Calculated properties

Within r2SCAN+rVV10, Al7Ge2Si7 (space group P3m1, trigonal) (in the unit cell of Sn7Ge2Si7) is found to have a density of states N(E) averaged over approximately E_F ± 0.4 eV of 0.489 states/eV per atom.

Within GGA-PBEsol, In2Os2O7 (space group Fd-3m, cubic) (in the unit cell of Bi2Os2O7) is found to have a density of states N(E) averaged over approximately E_F ± 0.4 eV of 0.677 states/eV per atom, a spin polarization P close to the Fermi level of -8.87 % and a largest single-site spin moment (m_max) of 0.541 Bohr magnetons.

Li3Ti8O16 (space group P-4m2) was studied in GGA-PBEsol, where its density of states N(E) averaged over approximately E_F ± 0.4 eV equals 0.287 states/eV per atom.

Zr3HfTi4Si8 (space group Pmm2, orthorhombic) was studied in GGA-PBE, where its density of states N(E) averaged over approximately E_F ± 0.4 eV equals 0.575 states/eV per atom.

Within r²SCAN, HfTiRu2O8 (space group P2/m, monoclinic) ([100] axis strained uniaxially by +2.4%) (remark: doubtful: the average over energy may be far from the value at the Fermi level itself, and can even change the other way) is found to have a density of states N(E) averaged over approximately E_F ± 0.4 eV of 0.629 states/eV per atom.

TaGe2 (space group Pnma) was studied in PW91, where its density of states N(E) averaged over approximately E_F ± 0.4 eV equals 0.465 states/eV per atom.

Within r²SCAN, Ta2N2PBr (space group Pc) is found to have a density of states N(E) averaged over approximately E_F ± 0.4 eV of 0.341 states/eV per atom.

GdSn3 (space group P4/mmm, tetragonal) was studied in GGA-PBE, where its density of states N(E) averaged over approximately E_F ± 0.4 eV equals 0.461 states/eV per atom and its largest single-site spin moment (m_max) equals 7.302 Bohr magnetons.

Co3Fe (space group P4/mmm, tetragonal) was studied in GGA-PBEsol (remark: not the ground state), where its density of states N(E) averaged over approximately E_F ± 0.4 eV equals 1.627 states/eV per atom, its spin polarization P close to the Fermi level equals -20.68 % and its largest single-site spin moment (m_max) equals 2.611 Bohr magnetons.

AuIn (space group P3m1, trigonal) ((0001) biaxial strain, ε = -2%) was studied in PBE+D3, where its density of states N(E) averaged over approximately E_F ± 0.4 eV equals 0.338 states/eV per atom.

Within WC, Hf3Ta5N8 (space group Pmm2) is found to have a density of states N(E) averaged over approximately E_F ± 0.4 eV of 0.276 states/eV per atom.

Within PBE+D3(BJ), NbMoS4 (space group P-3m1) (remark: doubtful) is found to have a density of states N(E) averaged over approximately E_F ± 0.4 eV of 0.349 states/eV per atom.

Within GGA-PBE, Fe (space group Fm-3m, cubic) (NSP calculation) is found to have a density of states N(E) averaged over approximately E_F ± 0.4 eV of 1.727 states/eV per atom and an energy relative to the ferromagnetically initialized state of 10.33 meV per Fe atom.

TaNbC2 (space group P-6, hexagonal) ((0001) biaxial strain, ε = -1.6%) was studied in r2SCAN+SOC, where its density of states N(E) averaged over approximately E_F ± 0.4 eV equals 0.389 states/eV per atom.

Within LDA+SOC, W3MoTe8 (space group Pm, monoclinic) ([001] axis strained uniaxially by +0.75%) is found to have a density of states N(E) averaged over approximately E_F ± 0.4 eV of 0.325 states/eV per atom.

Fe6Co5Ni (space group Cmmm) was studied in GGA-PBE, where its density of states N(E) averaged over approximately E_F ± 0.4 eV equals 0.858 states/eV per atom, its spin polarization P close to the Fermi level equals -65.22 % and its largest single-site spin moment (m_max) equals 2.778 Bohr magnetons.

In2B4N3Sb3 (space group P3m1, trigonal) was studied in r2SCAN+rVV10, where its density of states N(E) averaged over approximately E_F ± 0.4 eV equals 0.169 states/eV per atom.

HfTa2Nb2C5 (space group P-1) (P-1 order) was studied in GGA-PBEsol, where its density of states N(E) averaged over approximately E_F ± 0.4 eV equals 0.309 states/eV per atom and its total-energy difference E − E(ordered Cm) equals -1.007 meV atom⁻¹.

Within GGA-PBEsol, CrNbS2O10 (space group P4, tetragonal) ([100] axis strained uniaxially by +1%) (remark: doubtful) is found to have a density of states N(E) averaged over approximately E_F ± 0.4 eV of 0.268 states/eV per atom and a spin polarization P close to the Fermi level of 48.82 %.

MoMnCdAl9 (space group P-6m2) was studied in r²SCAN, where its density of states N(E) averaged over approximately E_F ± 0.4 eV equals 0.431 states/eV per atom, its spin polarization P close to the Fermi level equals -12.18 % and its largest single-site spin moment (m_max) equals 2.666 Bohr magnetons.

SnVS4 (space group P-3m1, trigonal) was studied in GGA-PBE, where its density of states N(E) averaged over approximately E_F ± 0.4 eV equals 0.395 states/eV per atom, its spin polarization P close to the Fermi level equals -22.36 % and its largest single-site spin moment (m_max) equals 0.719 Bohr magnetons.

Within RPBE, Ni2Mo (space group P63/mmc) is found to have a density of states N(E) averaged over approximately E_F ± 0.4 eV of 1.459 states/eV per atom.

LiCdGa2 (space group P2/m) was studied in SCAN, where its density of states N(E) averaged over approximately E_F ± 0.4 eV equals 0.311 states/eV per atom.

Within GGA-PBEsol, Ni3O4 spinel is found to have a density of states N(E) averaged over approximately E_F ± 0.4 eV of 0.631 states/eV per atom.